First-principles data

We ran r2SCAN + T-matrix and Boltzmann transport on a hydrogen-for-carbon substitution in beta-SiC (charge +1, H relaxed off the site, like an interstitial beside a vacancy, no free-carrier scattering, 1e20 defects/cm³) (remark: this method missed its lab check on dopants that give free carriers; the defect's scattering is probably a little low; may not be converged in the phonon mesh) and found that its reduction in lattice thermal conductivity at 300 K is 63 % and its extra thermal resistivity at T = 300 K is 3.4 m K/kW.

When palladium at a substitutional site in c-Si (neutral, 1e20 defects/cm³) is calculated with r2SCAN + T-matrix and Boltzmann transport (remark: this method missed its lab check; rough, as its electronic state depends on the k-points; rough, as an atom is too loosely held to be harmonic), the reduction in lattice thermal conductivity at 300 K is 81 % and the extra thermal resistivity at T = 300 K is 26 m K/kW.

We ran r2SCAN + T-matrix and Boltzmann transport on calcium at a substitutional site in diamond-cubic Ge in Fd-3m, cubic (charge -2, Ca relaxed off the site, like an interstitial beside a vacancy, no free-carrier scattering, 1e20 defects/cm³) (remark: this method missed its lab check on dopants that give free carriers) and found that its reduction in lattice thermal conductivity at 300 K is 60 % and its extra thermal resistivity at T = 300 K is 24 m K/kW.

When a tin-for-aluminum substitution in wurtzite AlN in P63mc, hexagonal (charge +1, no free-carrier scattering, 1e20 defects/cm³, averaged over directions) is calculated with PBEsol (partly with r2SCAN force constants) + T-matrix and Boltzmann transport (remark: the same calculation in r2SCAN missed its lab check on dopants that give free carriers; the defect's scattering is probably a little low), the reduction in lattice thermal conductivity at 300 K is 60 % and the extra thermal resistivity at T = 300 K is 4.8 m K/kW.

When Zn on Si's site in β-Si3N4 in P63/m (charge -2, no free-carrier scattering, 1e20 defects/cm³, averaged over directions) is calculated with PBEsol (partly with r2SCAN force constants) + T-matrix and Boltzmann transport (remark: the same calculation in r2SCAN missed its lab check on dopants that give free carriers; the defect's scattering is probably a little low; may not be converged in the phonon mesh; this method makes the pure crystal's conductivity far too high; a defect's relative effect may be much too large), the reduction in lattice thermal conductivity at 300 K is 60 %.

When a bismuth-for-aluminum substitution in alpha-Al2O3 (neutral, 1e20 defects/cm³, averaged over directions) is calculated with HSE06 (partly with r2SCAN force constants) + T-matrix and Boltzmann transport (remark: the same calculation in r2SCAN missed its lab check; may not be converged in the phonon mesh), the reduction in lattice thermal conductivity at 300 K is 37 % and the extra thermal resistivity at T = 300 K is 16 m K/kW.

We ran HSE06 (partly with r2SCAN force constants) + T-matrix and Boltzmann transport on niobium at a substitutional site in C in Fd-3m, cubic (charge +1, Nb relaxed off the site, no free-carrier scattering, 1e20 defects/cm³) (remark: the same calculation in r2SCAN missed its lab check on dopants that give free carriers; from a small supercell, whose images affect the defect strongly) and found that its reduction in lattice thermal conductivity at 300 K is 82 % and its extra thermal resistivity at T = 300 K is 1.7 m K/kW.

We ran PBEsol (partly with r2SCAN force constants) + T-matrix and Boltzmann transport on an indium-for-silicon substitution in zinc-blende Ge0.5Si0.5 in F-43m, cubic (ordered model, charge -1, no free-carrier scattering, 1e20 defects/cm³) (remark: the same calculation in r2SCAN missed its lab check on dopants that give free carriers; the real, disordered material conducts heat much less well) and found that its reduction in lattice thermal conductivity at 300 K is 59 % and its extra thermal resistivity at T = 300 K is 13 m K/kW.